Calculated properties

When the nearest metal to an H on metal at interstitial H (charge -1) in amorphous InGaZnO4 of low density (4.75 g/cm³) is calculated with HSE06 ΔSCF on r2SCAN geometries (remark: not checked against measurements; a learned potential made the glass; without the cell's charged background, about 0.2 eV higher per unit of positive charge; some sites aren't minima in HSE06; some sites include a lasting rearrangement of the glass; most sites probably have a lower form), the In 3d BE shift vs. the defect-free film's In mean (lowest of 10 In sites) is -0.68 eV, the In 3d BE shift vs. the defect-free film's In mean (highest of 10 sites occupied by In) is 0.48 eV, the site-averaged indium 3d core-electron binding energy shift (ΔCEBE) for the 6 sites bonded to 4 oxygen and 1 hydrogen atoms, relative to the indium mean in the defect-free film is -0.27 eV and the site-averaged indium 3d core-electron binding energy shift (ΔCEBE) for the 3 sites bonded to 5 oxygen and 1 hydrogen atoms, relative to the indium mean in the defect-free film is -0.13 eV.